First-principles data

triclinic TaI4 (tantalum(IV) iodide) (space group P-1); rev-vdW-DF2 (remark: not checked against measurements); heat of formation (from solid Ta and I₂ gas) -0.8 eV atom⁻¹
polar orthorhombic Hf0.5Zr0.5O2 (space group 29) with a cation-site Ce fraction of 12.5%, stress-free, one quasi-random Hf14Zr14Ce4O64 cell, uniform polarization reversal with oxygen crossing the cation planes, through Pbcm; r2SCAN (remark: not checked against measurements); transition-state energy for polarization switching, relative to the initial polar state 157.0 meV per formula unit; ΔE between final and initial polarization states, E_final − E_initial, with dopants kept on their original sites 0.1 meV per formula unit; ferroelectric polarization P_s along c, half of the total reversal 2P_s 72.1 μC/cm2